We ran the study of a defect (r2SCAN, against HSE06's band edges) on a Sb dopant on a Te site in chalcopyrite CuAlTe₂ and found that its defect formation energy at mid-gap under the most favorable growth conditions is 0.41 eV.
When La₂SnO₅ (Pnma, No. 62) is calculated with the study of doping limits (r2SCAN, against HSE06's band edges), the n-type doping limit below the conduction band minimum is 1.36 eV and the p-type pinning energy relative to the VBM is 1.50 eV.
When ZnInAsTe (Pmn2₁, No. 31) is calculated with r²SCAN, the net spin moment is 0.00 μB/atom.
When RbPr₂Te₃ (P3̄m1, No. 164) is calculated with r2SCAN+rVV10 (remark: 4f moments left out), the net spin moment is 0.00 μB/atom.